When the etch step (*N)2(*NH)SiF + H2O(g) → (*N)(*NH)SiF(OH) + *NH (H2O breaking the Si-N back bond (to *N)) on a-Si3N4 (4.3 F nm⁻², 4.3 NH nm⁻²) (at the Si atom initially bonded to one F (1.59 Å) and three N (1.69, 1.80, 1.84 Å), 1.84 Å bond cleaved, 1.16 nm² surface cell) is calculated with r2SCAN+rVV10 (remark: its edge-sharing tetrahedra may be unusually reactive; one patch of a glass that a learned potential made; one site of one small amorphous model; the surface is metastable, as it has a lower form), the ZPE correction to ΔE_rxn (product relative to separated reactants) is 0.16 eV.

When the reaction H2 → H* + H* (dissociative adsorption) on bare siloxane-terminated α-quartz SiO2(0001) (simulation cell of area 1.44 nm²) is calculated with r2SCAN+rVV10 (remark: another bond may react more easily; may be largely strain), the ZPVE correction to the reaction energy from separated reactants to the product is 0.25 eV.